Computed values

Task: estimate the rev-vdW-DF2 result for solid C2H8Br2Si2 (SMILES Br[SiH2]CC[SiH2]Br) (molecular crystal, space group Pbca, 4 formula units per primitive cell).
Answer: mean bond length ⟨d(Si–Br)⟩ 2.276 Å, mean bond length ⟨d(Si–C)⟩ 1.875 Å, closest intermolecular Br···Si contact 3.65 Å, closest intermolecular Br···H contact 3.11 Å and smallest intermolecular Br–Br separation 3.80 Å